Calculated properties

Q: What does rev-vdW-DF2 give for an ordered monolayer of the carboxylic acid C11H5F17O2 (R-COOH → RCOO* + ½ H2, R = 1H,1H,2H,2H-perfluorodecyl) on clean (100) facet of ZrN (coverage 3.82 molecules nm⁻², 2 per surface cell) (remark: this kind of calculation missed its lab check; such tilts were far too large)?
A: The average chain tilt angle with respect to the surface normal is 14 degrees.

Task: estimate the rev-vdW-DF2 result for an ordered monolayer of the amine C8H19N (R-NH2 → RNH2*, R = octyl) on clean α-Al2O3(1-102) surface (coverage 2.74 molecules nm⁻², 2 per surface cell) (remark: this kind of calculation missed its lab check; such tilts were far too large).
Answer: average chain tilt angle with respect to the surface normal 61.5 degrees

Task: estimate the rev-vdW-DF2 result for an ordered monolayer of the thiol C8H18S (R-SH → RS* + ½ H2, R = octyl) on pristine Nb(110) (coverage 3.72 molecules nm⁻², 2 per surface cell) (remark: this kind of calculation missed its lab check; such tilts were far too large).
Answer: average chain tilt angle with respect to the surface normal 46.5 degrees

Task: estimate the rev-vdW-DF2 result for an ordered monolayer of the amine C12H27N (R-NH2 → RNH2*, R = dodecyl) on bare CoSi2(111), ending in a Si-Co-Si trilayer (coverage 4.1 molecules nm⁻², 2 per surface cell) (remark: this kind of calculation missed its lab check; such tilts were far too large; not every molecule is bonded to the surface).
Answer: average chain tilt angle with respect to the surface normal 42 degrees

Q: What does rev-vdW-DF2 give for an ordered monolayer of the phosphonic acid C6H2F5O3P (R-PO(OH)2 → RPO3H* + H*, R = pentafluorophenyl, H* on a surface anion) on ZrO2(-111) (monoclinic, clean surface) (coverage 3.38 molecules nm⁻², 3 per surface cell) (remark: this kind of calculation missed its lab check; such tilts were far too large; protons moved, so the layer isn't quite the equation's product)?
A: The average chain tilt angle with respect to the surface normal is 32 degrees.

Q: What does rev-vdW-DF2 give for an ordered monolayer of the phosphonic acid C4H11O3P (R-PO(OH)2 → RPO3H* + ½ H2, R = butyl) on pristine Ti(0001) (coverage 3.85 molecules nm⁻², 2 per surface cell) (remark: this kind of calculation missed its lab check; r2SCAN+rVV10's magnetism here may be an artefact; such tilts were far too large; without spin, though the layer may be magnetic)?
A: The average chain tilt angle with respect to the surface normal is 35 degrees.

Task: estimate the rev-vdW-DF2 result for an ordered monolayer of the carboxylic acid C11H5F17O2 (R-COOH → RCOO* + H*, R = 1H,1H,2H,2H-perfluorodecyl, H* on a surface anion) on bare rutile GeO2(110) (3.74 molecules per nm², 2 per cell) (remark: this kind of calculation missed its lab check; sensitive to the slab's thickness; such tilts were far too large).
Answer: average chain tilt angle with respect to the surface normal 11 degrees

Q: What does rev-vdW-DF2 give for an ordered monolayer of the phosphonic acid C7H9O3P (R-PO(OH)2 → RPO3H* + ½ H2, R = benzyl) on bare Ni(111) (4.81 molecules per nm², 2 per cell) (remark: this kind of calculation missed its lab check; such tilts were far too large)?
A: The average chain tilt angle with respect to the surface normal is 20 degrees.

Q: What does rev-vdW-DF2 give for an ordered monolayer of the sulfonic acid C18H38O3S (R-SO3H → RSO3* + H*, R = octadecyl, H* on a surface anion) on bare tetragonal SrTiO3(001), SrO-ended (coverage 4.95 molecules nm⁻², 3 per surface cell) (remark: this kind of calculation missed its lab check; such tilts were far too large)?
A: The average chain tilt angle with respect to the surface normal is 31 degrees.

Task: estimate the rev-vdW-DF2 result for an ordered monolayer of the phosphonic acid C6H7O3P (R-PO(OH)2 → RPO3H* + ½ H2, R = phenyl) on pristine Pd(111) (coverage 5.09 molecules nm⁻², 2 per surface cell) (remark: this kind of calculation missed its lab check; r2SCAN+rVV10's magnetism here may be an artefact; such tilts were far too large; without spin, though the layer may be magnetic).
Answer: average chain tilt angle with respect to the surface normal 8 degrees

Task: estimate the rev-vdW-DF2 result for an ordered monolayer of C6H6O (R-OH → RO* + ½ H2, R = phenyl) on bare TiN(100) (4.48 molecules per nm², 2 per cell) (remark: this kind of calculation missed its lab check; such tilts were far too large).
Answer: average chain tilt angle with respect to the surface normal 26 degrees

Task: estimate the rev-vdW-DF2 result for an ordered monolayer of the carboxylic acid C7H6O2 (R-COOH → RCOO* + ½ H2, R = phenyl) on Ta-terminated (0001) face of θ-TaN (coverage 4.48 molecules nm⁻², 2 per surface cell) (remark: this kind of calculation missed its lab check; such tilts were far too large; a carboxylate has bent over, and binds through its carbon too; a packing with broken molecules is lower, so the layer may not last).
Answer: average chain tilt angle with respect to the surface normal 20 degrees